Simulation summary

Calculations on Y5Ir4Cu (space group P4/mmm) with DFT (r2SCAN) yield an average imaginary part of the interband relative permittivity (800–2500 nm) of 47.